Calculated properties

Measurements on bulk SrNi2Ge2 (ThCr2Si2 type, I4/mmm) find a band gap of 0 eV (a metal, no gap).
Q: What does HISS give for a (101)-oriented surface of SrNi2Ge2 (I4/mmm) (15.3 Å thick)?
A: The calculated band gap is 0.00 eV.